{"compound": "TiSiN", "space_group": "I41md", "system": "+0.8% biaxial strain in the (001) plane", "method": "r2SCAN", "net magnetic moment μ [μ_B/atom]": 0.30}
{"compound": "orthorhombic Bi2Co2In2O9", "space_group": "Pbam", "method": "r2SCAN", "net magnetic moment μ [μ_B/atom]": 0.00}